elementary step CH3C* → CH2C* + H* over the silicon-terminated (021) facet of C49-phase TiSi2 (axis convention a < c < b) by r2SCAN+rVV10//rev-vdW-DF2 (remark: the same calculation in rev-vdW-DF2 missed its lab check) → activation barrier from the adsorbed reactant 1.19 eV
NbBr5* + SiCl3* → NbBr4* + SiBrCl3* step on the (10-12) surface of NbSi2 with Si termination by harmonic transition-state theory on rev-vdW-DF2 (remark: this method missed its lab check on barriers; further bonds break past the saddle) → log10 of the forward rate constant in s⁻¹ (200 °C, per site at unit coverages) 1.1, log10 of the forward rate constant in s⁻¹ (300 °C, per site at unit coverages) 3.1, log10 of the forward rate constant in s⁻¹ (400 °C, per site at unit coverages) 4.5, log10 of the backward rate constant in s⁻¹ (300 °C, per site at unit coverages) 5.8